Relaxed structures from a DFT study of Cl on S's site at the S core of the 30° Shockley partial in ZnS (F-43m)

They can include metastable forms and reference structures, such as a clean host or a free molecule. Learned potentials proposed many of the starting structures, and made any amorphous part.

The defect in the dipole's cell (ClS287Zn288, charge +1), relaxed in r2SCAN:
576
Lattice="20.4859 -18.6917 0.9476 19.2474 18.6917 -1.1336 0 0 15.2456" pbc="T T T"
Zn 12.669 9.677 -0.461
Zn 25.901 9.763 -0.526
S 12.692 12.034 -0.461
S 25.895 12.077 -0.486
S 21.553 5.833 -0.363
Zn 17.106 6.575 -0.363
Zn 23.732 6.638 -0.423
S 17.097 8.916 -0.398
S 23.713 8.958 -0.441
Zn 19.298 9.705 -0.393
S 19.314 12.041 -0.375
Zn 14.911 12.796 -0.388
Zn 21.515 12.84 -0.402
Zn 21.613 3.507 -0.277
S 21.553 15.172 -0.337
Zn 17.18 15.934 -0.301
S 24.025 -0.402 -0.075
Zn 13.178 0.388 -0.05
Zn 19.614 0.387 -0.088
Zn 26.153 0.441 -0.105
S 22.009 -3.502 0.092
Zn 17.576 -2.731 0.094
Zn 24.201 -2.74 0.114
Cl 11.008 -0.58 0.139
S 15.402 -3.525 0.173
S 28.751 -3.446 0.22
Zn 28.738 -5.832 0.308
S 13.268 -6.652 0.368
Zn 11.052 -2.957 0.409
Zn 30.991 -2.779 0.54
Zn 8.849 -5.854 0.558
S 8.834 -3.532 0.641
S 35.442 -3.549 0.627
Zn 4.51 -2.711 0.748
S 31.179 -0.401 0.809
S 37.774 -0.416 0.757
Zn 35.607 0.381 0.803
S 4.595 -0.377 0.85
Zn 2.425 0.41 0.912
Zn 8.886 0.383 0.911
S 35.747 2.709 0.984
Zn 4.829 3.519 1.093
Zn 31.469 3.602 1.115
S 9.323 2.663 1.186
S 31.446 5.897 1.184
Zn 7.115 6.599 1.25
Zn 29.255 0.628 1.319
S 29.254 2.873 1.349
S 11.557 5.747 1.409
Zn 27.02 6.69 1.357
S 27.012 8.994 1.369
Zn 24.805 12.861 1.435
Zn 11.585 3.371 1.474
S 18.238 5.818 1.549
S 24.852 5.858 1.48
Zn 13.764 6.542 1.496
Zn 20.429 6.605 1.541
S 13.774 8.898 1.452
S 20.41 8.936 1.511
Zn 15.982 9.678 1.505
Zn 22.604 9.734 1.471
S 16.007 12.024 1.517
S 22.608 12.059 1.496
Zn 18.216 12.813 1.534
S 16.113 2.701 1.604
S 22.735 2.718 1.637
Zn 18.302 3.485 1.633
Zn 24.885 3.544 1.557
S 18.262 15.152 1.598
Zn 20.473 15.958 1.578
S 20.733 -0.4 1.831
S 27.325 -0.385 1.829
Zn 16.326 0.373 1.825
Zn 22.897 0.395 1.815
S 14.163 -0.418 1.891
S 23.086 -15.947 2.024
S 18.692 -3.508 2.008
S 25.359 -3.489 2.039
Zn 20.876 -2.731 1.987
Zn 18.709 -15.176 2.059
S 18.764 -12.845 2.129
S 25.374 -12.83 2.114
Zn 20.971 -12.054 2.1
S 20.988 -9.718 2.121
Zn 23.193 -8.944 2.125
S 23.187 -6.601 2.091
Zn 18.75 -5.837 2.092
Zn 25.391 -5.843 2.128
Zn 27.567 -2.753 2.088
Zn 14.289 -2.746 2.075
Zn 14.412 -12.043 2.214
S 27.622 -9.735 2.19
Zn 16.589 -8.942 2.17
S 16.56 -6.62 2.155
S 29.85 -6.613 2.23
S 14.393 -9.733 2.255
Zn 29.837 -8.984 2.281
Zn 12.169 -5.895 2.293
S 12.149 -3.595 2.305
Zn 9.97 -8.935 2.395
S 9.956 -6.628 2.446
Zn 32.075 -5.887 2.388
S 32.112 -3.524 2.448
Zn 34.353 -2.775 2.535
S 5.577 -3.511 2.638
Zn 7.78 -2.705 2.592
S 34.484 -0.426 2.697
Zn 32.355 0.426 2.737
Zn 38.88 0.391 2.671
S 1.321 -0.394 2.81
S 7.817 -0.398 2.77
Zn 5.68 0.406 2.779
Zn 34.698 3.521 2.9
S 5.93 2.742 2.996
S 32.483 2.735 3.003
Zn 8.194 3.434 3.102
Zn 30.349 6.679 3.105
S 8.221 5.8 3.154
Zn 28.118 3.64 3.267
S 28.142 5.926 3.251
Zn 10.445 6.545 3.3
S 10.455 8.913 3.25
Zn 25.9 9.761 3.287
S 25.896 12.072 3.326
S 12.767 2.664 3.411
S 14.908 5.801 3.411
S 21.552 5.832 3.448
Zn 17.109 6.579 3.449
Zn 23.731 6.636 3.389
S 17.099 8.919 3.413
S 23.712 8.956 3.37
Zn 12.668 9.675 3.351
Zn 19.3 9.707 3.418
S 12.691 12.033 3.35
S 19.313 12.042 3.436
Zn 14.91 12.795 3.423
Zn 21.515 12.84 3.41
S 26.007 2.746 3.468
Zn 14.96 3.457 3.494
Zn 21.612 3.506 3.534
S 21.549 15.171 3.474
Zn 17.179 15.934 3.51
S 19.438 2.713 3.552
S 10.929 -0.545 3.702
S 17.445 -0.402 3.742
S 24.025 -0.402 3.737
Zn 19.611 0.387 3.722
Zn 26.153 0.441 3.706
Zn 12.985 0.334 3.808
Zn 21.996 -15.168 3.933
S 22.009 -3.502 3.904
Zn 17.57 -2.73 3.908
Zn 24.201 -2.74 3.926
S 19.782 -15.966 3.958
S 22.062 -12.83 4.002
Zn 17.683 -12.055 4.042
Zn 24.277 -12.055 4.019
S 24.303 -9.71 4.033
Zn 19.884 -8.944 4.028
S 19.865 -6.611 4
S 26.526 -6.593 4.044
Zn 22.061 -5.84 3.99
S 15.398 -3.518 3.989
S 28.751 -3.446 4.031
S 15.479 -12.85 4.11
S 17.684 -9.728 4.071
Zn 26.518 -8.953 4.087
Zn 15.449 -5.838 4.064
Zn 28.738 -5.832 4.119
Zn 13.291 -8.963 4.173
S 13.273 -6.658 4.187
Zn 11.027 -2.725 4.242
S 11.08 -9.71 4.286
Zn 8.853 -5.847 4.373
S 35.442 -3.549 4.438
Zn 30.991 -2.779 4.352
S 8.84 -3.546 4.46
Zn 4.508 -2.713 4.56
S 31.18 -0.402 4.62
S 37.774 -0.416 4.569
Zn 35.607 0.38 4.614
S 4.574 -0.379 4.672
Zn 2.412 0.412 4.728
Zn 9.159 0.325 4.794
S 35.747 2.709 4.796
Zn 4.829 3.52 4.902
Zn 31.47 3.602 4.926
S 9.328 2.683 5.019
S 31.446 5.896 4.996
Zn 29.255 0.627 5.13
Zn 7.119 6.594 5.053
S 29.254 2.872 5.16
S 11.562 5.765 5.222
Zn 27.02 6.688 5.168
S 27.012 8.991 5.181
Zn 24.808 12.866 5.243
Zn 11.576 3.387 5.272
S 24.852 5.857 5.292
Zn 13.768 6.549 5.306
S 13.776 8.904 5.264
S 20.412 8.938 5.323
Zn 15.985 9.681 5.316
Zn 22.605 9.736 5.282
S 16.008 12.027 5.329
S 22.61 12.061 5.307
Zn 18.217 12.814 5.346
S 16.12 2.707 5.418
S 22.735 2.718 5.448
Zn 18.305 3.488 5.446
Zn 24.885 3.543 5.368
S 18.241 5.821 5.361
Zn 20.432 6.608 5.352
S 18.261 15.153 5.41
Zn 20.472 15.958 5.39
S 20.732 -0.4 5.641
S 27.325 -0.385 5.64
Zn 16.318 0.377 5.634
Zn 22.896 0.395 5.626
S 14.169 -0.413 5.697
S 23.084 -15.945 5.835
S 18.691 -3.507 5.82
Zn 20.874 -2.731 5.798
Zn 18.708 -15.175 5.87
S 18.764 -12.845 5.941
S 25.375 -12.828 5.923
Zn 20.971 -12.054 5.911
S 20.988 -9.718 5.932
Zn 23.193 -8.944 5.936
S 23.188 -6.601 5.902
Zn 18.749 -5.836 5.904
Zn 25.392 -5.843 5.938
S 25.359 -3.488 5.85
Zn 27.567 -2.754 5.899
Zn 14.266 -2.731 5.891
Zn 14.412 -12.043 6.027
S 27.623 -9.737 5.998
Zn 16.588 -8.94 5.982
S 16.56 -6.618 5.966
S 29.85 -6.613 6.041
S 14.394 -9.734 6.069
Zn 29.838 -8.984 6.09
Zn 12.159 -5.873 6.095
S 12.129 -3.583 6.089
Zn 9.97 -8.937 6.207
Zn 32.076 -5.887 6.199
S 9.955 -6.633 6.259
S 32.113 -3.523 6.26
Zn 34.354 -2.775 6.347
S 5.579 -3.508 6.449
Zn 7.787 -2.698 6.385
S 34.485 -0.426 6.51
Zn 32.356 0.426 6.549
Zn 38.877 0.391 6.485
S 1.316 -0.394 6.627
S 7.832 -0.386 6.552
Zn 5.699 0.415 6.574
Zn 34.698 3.522 6.712
S 32.483 2.735 6.815
S 5.929 2.75 6.806
Zn 8.193 3.454 6.907
Zn 30.349 6.678 6.917
S 8.219 5.817 6.968
Zn 28.118 3.64 7.079
S 28.142 5.926 7.062
Zn 10.445 6.553 7.109
S 10.456 8.921 7.063
Zn 25.901 9.763 7.097
S 25.896 12.073 7.137
S 12.766 2.672 7.214
S 14.911 5.805 7.222
Zn 23.732 6.637 7.2
S 17.101 8.922 7.225
S 23.713 8.957 7.182
Zn 12.669 9.679 7.162
Zn 19.301 9.708 7.229
S 12.692 12.036 7.162
S 19.315 12.044 7.248
Zn 14.911 12.797 7.235
Zn 21.517 12.843 7.22
S 26.007 2.746 7.279
Zn 14.957 3.46 7.3
Zn 21.614 3.507 7.346
S 21.554 5.833 7.26
Zn 17.111 6.582 7.26
S 21.552 15.174 7.286
Zn 17.181 15.934 7.323
S 19.441 2.714 7.364
S 24.025 -0.402 7.548
Zn 19.612 0.387 7.534
Zn 26.153 0.441 7.517
S 10.938 -0.538 7.552
S 17.447 -0.401 7.552
Zn 12.996 0.34 7.593
Zn 21.995 -15.167 7.744
S 22.009 -3.502 7.715
Zn 17.565 -2.728 7.718
Zn 24.201 -2.74 7.737
S 19.781 -15.966 7.769
S 22.063 -12.83 7.813
Zn 24.278 -12.054 7.828
S 24.304 -9.709 7.844
Zn 19.885 -8.944 7.839
S 19.866 -6.611 7.811
Zn 22.061 -5.84 7.801
S 15.393 -3.517 7.798
S 28.752 -3.445 7.842
S 15.48 -12.85 7.923
Zn 17.684 -12.055 7.854
S 17.685 -9.728 7.882
Zn 26.519 -8.953 7.894
S 26.527 -6.593 7.854
Zn 15.444 -5.836 7.873
Zn 28.739 -5.832 7.929
Zn 13.289 -8.956 7.982
S 13.267 -6.651 7.991
Zn 11.033 -2.733 8.025
S 11.08 -9.711 8.098
Zn 8.852 -5.843 8.179
Zn 30.991 -2.779 8.163
S 8.841 -3.543 8.264
S 35.443 -3.547 8.25
Zn 4.511 -2.708 8.366
S 31.18 -0.401 8.432
S 37.775 -0.415 8.385
Zn 35.608 0.38 8.427
S 4.585 -0.374 8.475
Zn 9.111 0.334 8.543
Zn 2.421 0.412 8.538
S 35.748 2.709 8.608
Zn 4.826 3.523 8.708
Zn 31.47 3.603 8.738
S 9.319 2.688 8.825
S 31.447 5.897 8.808
Zn 29.255 0.628 8.942
Zn 7.116 6.606 8.862
S 29.254 2.873 8.972
S 11.56 5.767 9.032
Zn 27.02 6.689 8.979
S 27.012 8.992 8.992
Zn 11.568 3.388 9.065
S 24.852 5.858 9.103
Zn 13.768 6.55 9.114
S 13.777 8.906 9.075
S 20.413 8.939 9.134
Zn 15.985 9.682 9.127
Zn 22.606 9.737 9.092
S 16.009 12.028 9.141
S 22.611 12.063 9.118
Zn 24.808 12.867 9.051
S 16.121 2.707 9.227
Zn 24.885 3.544 9.18
S 18.242 5.822 9.172
Zn 20.432 6.608 9.163
Zn 18.219 12.815 9.157
S 18.265 15.154 9.222
Zn 20.476 15.96 9.201
S 22.735 2.718 9.261
Zn 18.306 3.488 9.256
Zn 16.32 0.377 9.441
Zn 22.897 0.395 9.437
S 14.171 -0.413 9.504
S 20.734 -0.4 9.453
S 27.325 -0.385 9.452
S 23.083 -15.944 9.646
S 18.69 -3.508 9.629
Zn 20.874 -2.731 9.609
Zn 18.709 -15.176 9.683
S 25.374 -12.825 9.735
Zn 20.973 -12.055 9.723
S 20.989 -9.718 9.744
Zn 23.195 -8.944 9.747
S 23.188 -6.601 9.713
Zn 18.749 -5.837 9.714
Zn 25.392 -5.844 9.749
S 25.359 -3.489 9.661
Zn 27.567 -2.753 9.71
Zn 14.265 -2.73 9.696
S 18.765 -12.845 9.752
Zn 14.411 -12.04 9.838
S 27.622 -9.728 9.81
Zn 16.588 -8.941 9.792
S 16.559 -6.619 9.775
S 14.392 -9.73 9.879
Zn 29.838 -8.98 9.903
S 29.851 -6.61 9.853
Zn 12.158 -5.872 9.901
S 12.125 -3.58 9.897
Zn 9.969 -8.937 10.016
Zn 32.076 -5.885 10.011
S 9.954 -6.632 10.067
S 32.113 -3.522 10.071
Zn 34.354 -2.774 10.158
Zn 7.79 -2.701 10.182
S 5.581 -3.504 10.259
S 7.836 -0.383 10.35
S 34.484 -0.426 10.321
Zn 38.886 0.391 10.298
S 1.328 -0.392 10.441
Zn 5.698 0.418 10.379
Zn 32.355 0.426 10.36
Zn 34.699 3.522 10.523
S 32.483 2.736 10.627
S 5.926 2.752 10.616
Zn 8.182 3.471 10.7
Zn 30.349 6.68 10.728
S 8.217 5.827 10.777
Zn 28.118 3.641 10.89
S 28.142 5.927 10.874
Zn 10.446 6.553 10.919
S 10.456 8.921 10.875
Zn 25.899 9.761 10.907
S 25.893 12.073 10.947
S 12.765 2.681 11.017
S 14.91 5.806 11.032
Zn 23.731 6.637 11.012
S 17.101 8.922 11.036
S 23.712 8.957 10.993
Zn 12.67 9.679 10.973
Zn 19.302 9.709 11.041
S 12.693 12.036 10.974
Zn 14.912 12.797 11.046
Zn 21.518 12.843 11.031
S 26.007 2.746 11.091
Zn 14.961 3.462 11.107
S 21.553 5.833 11.072
Zn 17.111 6.582 11.07
S 19.316 12.044 11.059
S 21.557 15.175 11.098
Zn 17.181 15.934 11.133
S 19.439 2.713 11.176
Zn 21.613 3.507 11.157
Zn 19.614 0.386 11.344
Zn 26.153 0.441 11.329
S 17.448 -0.404 11.361
S 24.025 -0.402 11.36
Zn 13 0.359 11.371
S 22.009 -3.502 11.526
Zn 17.568 -2.731 11.527
Zn 24.202 -2.741 11.548
S 10.96 -0.536 11.497
S 19.783 -15.966 11.582
Zn 21.998 -15.168 11.557
S 22.064 -12.831 11.626
Zn 24.279 -12.055 11.642
S 19.866 -6.611 11.622
Zn 22.062 -5.84 11.612
S 15.393 -3.521 11.605
S 15.48 -12.85 11.733
Zn 17.684 -12.055 11.665
S 17.685 -9.728 11.692
S 24.304 -9.709 11.657
Zn 26.518 -8.951 11.708
Zn 19.885 -8.944 11.65
S 26.526 -6.591 11.667
Zn 15.447 -5.841 11.683
Zn 28.738 -5.831 11.742
S 28.752 -3.445 11.654
Zn 13.288 -8.955 11.793
S 13.265 -6.646 11.802
Zn 11.022 -2.751 11.813
S 11.079 -9.708 11.91
Zn 8.85 -5.852 11.985
Zn 30.991 -2.779 11.974
S 8.837 -3.548 12.069
S 35.443 -3.547 12.062
Zn 4.515 -2.708 12.176
S 31.179 -0.401 12.243
S 37.775 -0.415 12.193
Zn 35.608 0.381 12.238
S 4.609 -0.373 12.295
Zn 9.065 0.376 12.287
Zn 2.436 0.409 12.354
S 35.748 2.709 12.418
Zn 4.83 3.521 12.522
Zn 31.47 3.603 12.549
S 9.306 2.703 12.625
S 31.447 5.897 12.619
Zn 7.115 6.605 12.677
Zn 29.255 0.628 12.753
S 29.254 2.873 12.783
S 11.56 5.76 12.845
Zn 27.02 6.69 12.791
S 27.012 8.994 12.803
Zn 11.559 3.384 12.861
S 24.853 5.859 12.915
Zn 13.767 6.547 12.924
S 13.776 8.902 12.887
S 20.412 8.938 12.946
Zn 15.984 9.68 12.938
Zn 22.605 9.737 12.904
S 22.611 12.064 12.93
Zn 24.809 12.866 12.863
S 16.114 2.701 13.039
Zn 24.885 3.544 12.991
S 18.238 5.819 12.984
Zn 20.43 6.607 12.975
S 16.008 12.026 12.952
Zn 18.218 12.814 12.968
S 18.264 15.153 13.033
Zn 20.475 15.958 13.012
S 22.735 2.718 13.072
Zn 18.303 3.486 13.068
Zn 22.897 0.395 13.249
S 14.178 -0.43 13.296
S 20.733 -0.4 13.265
S 27.325 -0.385 13.263
Zn 16.335 0.373 13.253
S 18.692 -3.508 13.44
Zn 20.876 -2.731 13.419
S 23.088 -15.946 13.459
Zn 18.71 -15.176 13.494
S 25.375 -12.828 13.549
Zn 20.972 -12.054 13.535
S 23.188 -6.601 13.525
Zn 18.75 -5.838 13.526
S 25.359 -3.488 13.473
Zn 27.567 -2.753 13.522
Zn 14.289 -2.748 13.512
S 18.765 -12.845 13.564
Zn 14.412 -12.041 13.648
S 20.989 -9.718 13.555
S 27.622 -9.73 13.624
Zn 16.589 -8.943 13.603
Zn 23.194 -8.944 13.559
S 16.56 -6.621 13.586
Zn 25.392 -5.843 13.562
S 14.393 -9.731 13.688
Zn 29.838 -8.982 13.715
S 29.851 -6.611 13.665
Zn 12.161 -5.885 13.716
S 12.128 -3.575 13.703
Zn 9.97 -8.936 13.829
Zn 32.076 -5.886 13.822
S 9.953 -6.627 13.88
S 32.113 -3.523 13.883
Zn 34.354 -2.775 13.969
Zn 7.791 -2.717 13.985
S 5.585 -3.502 14.073
S 34.484 -0.426 14.132
Zn 38.883 0.391 14.106
S 1.324 -0.394 14.246
S 7.889 -0.385 14.161
Zn 5.719 0.412 14.207
Zn 32.355 0.426 14.171
Zn 34.698 3.522 14.334
S 5.934 2.745 14.431
S 32.483 2.735 14.438
Zn 8.186 3.472 14.518
Zn 30.349 6.679 14.54
S 8.218 5.822 14.593
Zn 28.118 3.641 14.701
S 28.142 5.927 14.685
Zn 10.447 6.549 14.733
S 10.456 8.916 14.687
S 12.745 2.648 14.835
S 14.901 5.795 14.845
S 26.007 2.746 14.902
Zn 14.957 3.455 14.922
S 19.439 2.713 14.987
S 17.447 -0.403 15.178
S 19.783 -15.966 15.393
Zn 21.997 -15.168 15.368
S 22.063 -12.831 15.437
S 19.865 -6.611 15.434
Zn 22.062 -5.84 15.424
S 15.48 -12.85 15.543
Zn 17.684 -12.055 15.476
Zn 24.277 -12.055 15.454
S 17.685 -9.728 15.504
S 24.304 -9.71 15.468
Zn 26.518 -8.953 15.522
Zn 19.884 -8.944 15.462
S 26.526 -6.593 15.479
Zn 15.45 -5.847 15.496
Zn 13.29 -8.96 15.604
S 11.08 -9.709 15.721
